Simulation summary

Q: What does r2SCAN shifted to the HSE06 gap+SOC give for Cl6 Cs1 Pb2 Tl1 in No. 38?
A: The refractive index na at 589 nm is 2.20, the refractive index n along [010] at λ = 589 nm is 2.11 and the refractive index for 589 nm light polarised parallel to the c-axis is 2.17.

Task: estimate the DFT (r2SCAN) result for Ag2 Sr3 Zn4 in No. 12.
Answer: Ag 4d PDOS per atom integrated over occupied states 9.9, normalized first moment of the occupied Ag 4d projected density of states about EF -5.09 eV, Zn 3d PDOS per atom integrated over occupied states 10 and normalized first moment of the occupied Zn 3d projected density of states about EF -7.43 eV

Q: What does DFT (r2SCAN) give for Ag1 Au1 Mn1 Zn1 in No. 216?
A: The mean atomic volume is 15.9 Å3/atom.

Task: estimate the r2SCAN+rVV10 shifted to the HSE06 gap result for C6H13Cl2CoN5O4 in P-1.
Answer: refractive index at 589 nm for light polarized at 5° to a 1.61, 589 nm refractive index for polarization 26° off the c-axis 1.78 and real part of the refractive index at 589 nm with the electric field 50° off the b axis 1.90

Q: What does hybrid DFT (HSE06) give for Ca1 Cu1 Sc1 Se3 in No. 11?
A: The calculated smallest direct band-gap energy Eg,dir is 1.26 eV and the calculated SOC-corrected band gap is 1.22 eV.

Task: estimate the r2SCAN+U result for Fr3VCl6·4H2O in No. 71.
Answer: E_VBM − E_VBM(opposite spin) 0.80 eV and opposite-spin conduction band edge above the CBM 1.26 eV

Q: What does DFT (r2SCAN) give for BaSi2-type strontium digermanide?
A: The splitting of the top two valence bands is 0.09 eV.

Task: estimate the DFT (r2SCAN) result for LaPdPtSi2 in P4/nmm.
Answer: reflectivity (450 nm) 39 %, reflectivity (550 nm) 44 %, reflectivity (633 nm) 48 % and reflectivity (650 nm) 49 %

Task: estimate the r2SCAN+rVV10 shifted to the HSE06 gap result for In2 Se4 Sr1 U1 in No. 10.
Answer: refractive index at 589 nm for light polarized almost perpendicular to the bc plane 2.91, 589 nm refractive index for polarization 6° off the c-axis 3.09 and refractive index n along [010] at λ = 589 nm 3.56

Task: estimate the DFT (r2SCAN) result for Mn1 Mo1 V1 W1 in No. 216.
Answer: second-order elastic constant C11 353 GPa, second-order elastic constant C12 83.0 GPa and second-order elastic constant C44 97.9 GPa

Q: What does r2SCAN+rVV10 give for strontium disulfide in No. 71?
A: The hole effective mass along the a axis is 0.51 m₀, the m*h,∥c is 0.65 m₀ and the hole effective mass along b is 0.69 m₀.

Task: estimate the DFT (r2SCAN) result for As2 Fe1 Rb1 Ru1 in No. 119.
Answer: nearest-neighbour Fe–As distance 2.42 Å, nearest-neighbour Ru–As distance 2.42 Å and nearest-neighbour Rb–As distance 3.53 Å